At the DFT (PBEsol) level, triclinic Ca2MnN3 in P-1 shows a DOS within ~0.4 eV of EF of 0.475 states/eV per atom, a spin polarisation in the vicinity of the Fermi level of 1.37 % and a largest atomic spin magnetic moment of 0.033 μB.